Compound; Symmetry; Case; expt.; Method; Remark; Result
ThSr2O4; No. 55; -; -; DFT-r2SCAN; -; "shear modulus G 50 GPa; Young modulus 128 GPa"
MnCeGe; No. 129; -; -; DFT-r2SCAN; -; volume 21.9 Å³ per atom
CoHF3; P21/c; -; -; r2SCAN+rVV10; -; "theoretical density 3.79 g/cc; formation energy ΔEcp relative to the most competing phases 37 meV/atom; cohesion energy 3.99 eV per atom"
Sc4GeTe3; No. 221; -; -; r2SCAN+rVV10; -; net magnetization 0.00 μB per atom
14H-silicon carbide (11-21) surface; -; -; SiC (hexagonal, P63mc): mean surface energy 3 J/m²; DFT-r2SCAN; may be polar; surface energy per unit area 3.27 J m-2
tricadmium silicate (Cd3SiO5); No. 129; (101) surface; -; r2SCAN+rVV10; -; ionisation energy 6.02 eV
ZnTi5Sb2; No. 140; -; -; DFT-r2SCAN; -; volume 17.6 Å³ per atom
Ir2Ti6CoSr7O24; No. 8; -; -; DFT-r2SCAN; the magnetic order is undecided; net magnetization 0.03 μB per atom
Bi2Cs2O5; No. 74; -; -; DFT-r2SCAN; -; bulk elastic modulus 66 GPa
Bi3AsTe3; P21/m; (001) surface; -; r2SCAN+rVV10; -; surface energy per unit area 0.26 J m-2
IrFeCa2O6; No. 14; -; -; DFT-r2SCAN; -; net magnetization 0.00 μB per atom
AlSr2O3Br; No. 14; -; -; an estimate of Ce³⁺'s light (r2SCAN+U ΔSCF and a learned potential's force constants, scaled to measurement); -; estimated Eem (Ce³⁺, 5d→4f) 3.05 eV
PbSn(BO3)2; R-3; -; -; DFT-r2SCAN; -; formation energy -2.15 eV per atom
NpEr2O6; No. 136; -; -; r2SCAN+U; -; "theoretical density 8.64 g/cc; formation energy ΔEcp relative to the most competing phases 4 meV/atom"
V24CaSr11O72; No. 6; -; -; DFT-HSE06; -; calculated E_gap with SO coupling 4.31 eV
Cr7Ba24TeO48; No. 8; -; -; DFT-r2SCAN; -; net magnetization 0.00 μB per atom
mercury(II) molybdate (HgMoO4); No. 15; neutral O monovacancy; -; DFT-r2SCAN; -; vacancy-induced change in total magnetic moment 0.00 μ_B
Mn2FeP3O12; No. 6; -; -; r2SCAN+U; -; net magnetization 0.03 μB per atom
antiperovskite BiCa3N; No. 221; against: InP; -; G₀W₀@r2SCAN; -; calculated G0W0 band gap 1.39 eV
SnNbTi; No. 63; no spin; -; DFT-r2SCAN; -; formation energy -0.31 eV per atom
BiSb7Te12; C2/m; -; -; r2SCAN+rVV10; -; E_exf per unit area 19.9 meV/Å²
AuMgGd (20-21) surface; No. 189; -; -; DFT-r2SCAN; -; surface energy per unit area 1.08 J m-2
Al2MgGeN4; No. 121; -; -; r2SCANh; -; calculated band gap 4.75 eV
GaKGe; No. 194; -; -; DFT-r2SCAN; -; net magnetization 0.00 μB per atom